Computed values

| crystal | method | remark | W-C distance in the transition state (breaking bond) [Å] | magnitude of the transition state's imaginary frequency (rigid slab) [cm-1] | net Bader charge on the adsorbate in the transition state [e] | zero-point correction to the forward barrier [eV] |
|---|---|---|---|---|---|---|
| the reaction W(CH3NCH2)(N(CH3)2)* → W(N(CH3)2)* + CH3NCH2* on Si-terminated tetragonal WSi2(112) | rev-vdW-DF2 | a much lower path may exist; an earlier saddle may be higher | 2.69 | 49 | -0.38 | -0.05 |